When the (110) surface of ScNi2Al (Fm-3m) (no spin) is calculated with r2SCAN meta-GGA, the electron work function is 3.94 eV.

When the (20-1) surface of Ag2TeSe2 (C2/m) is calculated with r²SCAN+rVV10, the electron work function is 5.12 eV.

When the SrPd3Zn2 (10-10) surface (#191) is calculated with r2SCAN meta-GGA, the electron work function is 2.73 eV.

We ran r2SCAN meta-GGA on the (201) surface of Ta4BeAl (P4/mcc) and found that its electron work function is 4.12 eV.

When the NbCoSi (012) surface (#62) (NM calculation) is calculated with r2SCAN meta-GGA, the electron work function is 4.26 eV.

When the Mn3Pd7 (40-1) surface (#12) is calculated with r2SCAN meta-GGA, the electron work function is 4.41 eV.

We ran r2SCAN meta-GGA on the (311) surface of Sc2OsIr (Fm-3m) and found that its electron work function is 3.52 eV.

We ran r2SCAN meta-GGA on the MgIr2 (10-11) surface (#194) and found that its electron work function is 4.42 eV.